Computed values

crystal & case & method & remark & log10 k$_{forward}$ in s⁻¹ out of the initial state at 100 °C & log10 k$_{forward}$ in s⁻¹ out of the initial state at 200 °C & log10 k$_{forward}$ in s⁻¹ out of the initial state at 300 °C & log10 k$_{forward}$ in s⁻¹ out of the initial state at 400 °C \\
\hline
a-SiO$_2$ at a surface coverage of 4.1 OH/nm² & reaction O-H* + O-Y(MeCp)2* → (O)2Y(MeCp)* + MeCpH (later ligand exchange; following O-H* + Y(MeCp)3 → O-Y(MeCp)2* + MeCpH; the grafted Y is bonded to one O and one OH of the surface), 1.45 nm² surface cell & transition-state theory on HSE06-D3(BJ)//r2SCAN+rVV10 & r2SCAN+rVV10 missed its lab check on barriers; one patch of a glass that a learned potential made; the products lie above the transition state & 2.7 & 4.7 & 6.0 & 7.0 \\